native oxide of tungsten, modeled as amorphous WO3 with 4.1 OH per nm², MoO2Cl2 adsorbed on a full inhibitor layer of (dimethylamino)trimethylsilane (bound by SiMe3(NMe2) + H* → SiC3H9* + C2H7N; 2.7 per nm²), less one molecule per cell,, 1.46 nm² cell; r2SCAN+rVV10 (remark: one patch of a glass that a learned potential made); d(Mo_ads–O_surf), shortest: 2.40 Å; height of the precursor Mo atom above the topmost heavy atom of the undisturbed layer: 0.1 Å; q_Bader of the adsorbed molecule: -0.03 e
amorphous SiO2 film surface with an areal OH density of 4.1/nm², MoO2Cl2 adsorbed on a full inhibitor layer of hexamethyldisilazane (bound by SiMe3(NHSiMe3) + H* → SiC3H9* + SiC3H11N; 2.8 per nm²), less one molecule per cell,, 1.45 nm² cell; r2SCAN+rVV10 (remark: one patch of a glass that a learned potential made; the slab has a lower form); d(Mo_ads–O_surf), shortest: 3.38 Å; height of the precursor Mo atom above the topmost heavy atom of the undisturbed layer: 0.0 Å; q_Bader of the adsorbed molecule: -0.01 e
clean amorphous HfO2, MoCl5 adsorbed, 1.19 nm² cell; r2SCAN+rVV10 (remark: one patch of a glass that a learned potential made); d(Mo_ads–O_surf), shortest: 1.86 Å; d(Cl_ads–Hf_surf), shortest: 2.57 Å; percentage elongation of the most stretched Mo-Cl bond of the adsorbate: 16 %; q_Bader of the adsorbed molecule: -0.37 e
amorphous TiO2 with 4.1 OH per nm², MoCl5 adsorbed, 1.46 nm² cell; r2SCAN+rVV10 (remark: includes a surface proton's move; one patch of a glass that a learned potential made); d(Mo_ads–O_surf), shortest: 1.76 Å; d(Cl_ads–Ti_surf), shortest: 2.46 Å; d(Cl_ads–H_surf), shortest: 2.37 Å; percentage elongation of the most stretched Mo-Cl bond of the adsorbate: 19 %; q_Bader of the adsorbed molecule: -0.45 e